DFT results

monoclinic Ru1 Zr5 in C2/m, (100) slab, 5.1 Å film by DFT-HSE06 => theoretical band gap 0.00 eV
tetragonal La4 Sc1 in I4/mmm by DFT-r2SCAN => density of states within about 0.2 eV of the Fermi level 1.411 states/eV per atom
PbZnTe2 in R3m, sheet, 1 layer by DFT (LDA) => theoretical band gap 1.14 eV
tetragonal Cd1 Se5 Sn4 in I4/m, (100) slab, 9.3 Å film by DFT-r2SCAN => theoretical smallest direct gap 1.123 eV
VIrO5 in C2/c, neutral Ir vacancy, 28-atom cell by DFT-HSE06 => density of states within about 0.4 eV of the Fermi level 0.102 states/eV per atom, spin polarisation near the Fermi level 15.84 %, net spin moment of the cell 1 μB, largest spin moment on one atom 1.073 μB
monoclinic Ta1 Te3 in P2₁/m by r2SCAN+D3(BJ) => volume 27.5 Å³ per atom
Rb2AgCoCl6 in P-3m1, (10-10) surface, 11.8 Å film by PBEsol+U (remark: doubtful: it includes the strain energy of another functional's geometry) => surface energy 0.11 J/m²
tetragonal Ru6 Ta1 W1 in P4/mmm, neutral antisite W on the Ru sublattice (W_Ru) (next to 8 Ru, 2 Ta and 2 W), 32-atom cell, from the pure elements by DFT-HSE06 (remark: doubtful: it includes the strain energy of another functional's geometry) => formation energy 0.66 eV